At the r²SCAN+SOC + Boltzmann transport with a constant mean free path level, pyrite-type nickel diarsenide (geometry optimized at the r²SCAN level) (remark: not checked against measurements) shows a transverse orbital magnetoresistance ratio averaged over three axes for field times mean free path of 100 T nm of 2.9 %, a transverse orbital magnetoresistance ratio averaged over three axes for field times mean free path of 1000 T nm of 120 %, a longitudinal Lorentz-force magnetoresistance Δρ/ρ<sub>0</sub> (three-axis mean, B × mean free path = 100 T nm) of 0.42 % and a longitudinal Lorentz-force magnetoresistance Δρ/ρ<sub>0</sub> (three-axis mean, B × mean free path = 1000 T nm) of 4.9 %.
At the r²SCAN level, a Ga atom (bonded to 4 O; 2.53 Å from the defect) at an O vacancy holding one H (charge -1; as H on metal; the missing O was bonded to 3 In; nearest metals In at 1.5 Å, In at 2.2 Å, Ga at 2.5 Å, In at 2.7 Å and In at 3.5 Å) in amorphous mixed oxide of indium, gallium and zinc in the atomic proportions 3:1:2 (remark: such values missed their lab check; a learned potential made the glass; it may ionize in a larger cell; metals trap two of the electrons, and in HSE06 such forms are almost never as stable as charge +1; includes a lasting rearrangement of the glass) shows a ⁷¹Ga quadrupolar coupling constant C_Q of 27.8 MHz and an electric field gradient asymmetry parameter of 0.61.
At the r²SCAN level, Cl on S's site next to interstitial H in 2H-MoS2 in P63/mmc (2H polytype, at the measured lattice, charge 0, Cs symmetry, local vibrational mode: the highest of 5, mainly a stretch of Mo-H) shows a deuterium isotopic shift Δν in the harmonic approximation (D substituted for the defect H) of -617.6 cm^-1 and a H/D wavenumber ratio in the harmonic approximation on deuteration of the defect of 1.407.
At the r²SCAN level, a Ga atom (bonded to 4 O; 2.70 Å from the defect) at interstitial H (charge +1; as a hydroxyl; nearest metals Ga at 2.5 Å, Ga at 2.5 Å, Ga at 2.7 Å, Ga at 2.8 Å and Ga at 3.1 Å) in amorphous In-Ga mixed oxide with a molar In-to-Ga ratio of 1:5 (remark: not checked against measurements; a learned potential made the glass; without the cell's charged background, about 0.2 eV higher per unit of positive charge; with the core hole its sign may differ) shows an initial-state gallium 1s core-electron binding energy minus its mean value in the film without defects of 0.29 eV and an initial-state chemical shift of the Ga 1s XPS binding energy from the same atom's defect-free value of 0.19 eV.
At the r²SCAN level, an O atom (bonded to 3 In and 1 Ga; 3.01 Å from the defect) at an O vacancy holding one H (charge -1; as H on metal; the missing O was bonded to 2 In and 1 Ga; nearest metals Zn at 1.5 Å, In at 1.9 Å, Zn at 2.1 Å, Zn at 2.6 Å and Ga at 3.0 Å) in a-InGaZnO<sub>4</sub> cooled at a rate of 270 × 10¹² K/s (remark: such values missed their lab check; a learned potential made the glass; metals trap two of the electrons, and in HSE06 such forms are almost never as stable as charge +1; includes a lasting rearrangement of the glass) shows a ¹⁷O quadrupolar coupling constant C_Q of 2.07 MHz and an electric field gradient asymmetry parameter of 0.78.
According to r²SCAN+rVV10, the reaction O(surface) + 2 HF(g) → 2 F(surface) + H2O(g) on (101) face of low cristobalite (SiO<sub>2</sub>), starting from 4.9 F nm⁻², following replacement of 3.7 O nm⁻² at a ratio of 2 F per O (1.63 nm² supercell) (remark: not checked against measurements) has a mean energy change of the reaction on going from zero to this coverage of -0.85 eV and an interval-averaged reaction energy (coverage from 2.5/nm² to the current coverage) of -0.74 eV.
According to HSE06, a Mg interstitial defect (Mg<sub>i</sub>) in rutile germanium dioxide (remark: a further charge may be stable; a lower state may be missing; this method missed its lab check) has a q<sub>max</sub> (stable charge states) of 2 e and a lowest thermodynamically stable charge state of 0.00 e.
At the PBEsol level, an isolated Mo adatom on Ta(110) with 25% Cr in the top layer (remark: the same calculation in r2SCAN+rVV10 missed its lab check on metal adatoms; the added element's arrangement is assumed) shows an adsorption energy relative to the free atom (negative = bound) of -6.493 eV.
According to RPBE//rev-vdW-DF2, cyclo[C(CH)CHCHCHCHCH]* → cyclo[C(C)CHCHCHCHCH]* + H* on Mo(110) (remark: not checked against measurements) has a surface reaction energy ΔE, each adsorbate in its own cell of -0.24 eV.
According to r²SCAN, N on Ge's site next to interstitial O in diamond-cubic Ge in Fd-3m (in its lowest form at each charge) has an acceptor ionization energy (0/1−) of 0.16 eV, a pressure coefficient of the (0/-1) transition level relative to the valence band maximum of -3 meV/GPa and a linear pressure coefficient of E<sub>CBM</sub> − ε(0/-1) of 49 meV/GPa.
At the r²SCAN+rVV10 level, an unsupported w-ZnO(10-10) film (P6_3mc, 3 cation layers) (clean surface) (remark: not checked against measurements) shows a surface energy per unit area (mean of both faces) of 1.27 J/m^2, an energy difference ΔE relative to the bulk P63mc wurtzite polymorph of 445.8 meV per cation and an absolute value of the vacuum-level discontinuity across the film of 0.01 eV.
According to r²SCAN+rVV10 on rev-vdW-DF2 geometries, Cs adatom on free-standing 1H-TaS<sub>2</sub> monolayer with a Ta monovacancy (remark: not checked against measurements; noisy, as this method makes the sheet falsely magnetic) has a barrier to cross the sheet from its landing position of 5.14 eV.